DFT results

* orthorhombic YBO2Se [Cmc21, no. 36], uniaxial strain ε = +1.2% along [010]: AM05 energy relative to the unstrained cell 0.543 meV/atom, uniaxial stress, positive in tension 0.743 GPa
* high-pressure uranium trioxide: SevenNet-0 (machine-learned potential) energy of formation -3.07 eV per atom [measured: UO3 (phase not stated): formation enthalpy -291 kcal/mol (298 K)]